PBEsol predicts that Rb₄H₄TeS₃ in Cm has a mean distance from the Rb site to its first shell of neighbours of 2.965 Å.
r2SCAN predicts that ordered Cs₀.₄Rb₀.₆H in C2/m has a mean distance from the Rb site to its first shell of neighbours of 2.919 Å.
r2SCAN predicts that ordered Rb₂Se₀.₅S₂.₅ in Cm has a mean distance from the Rb site to its first shell of neighbours of 3.653 Å.
r2SCAN predicts that Rb₃GaP₂O₈ in C2/m has a mean distance from the Rb site to its first shell of neighbours of 2.948 Å.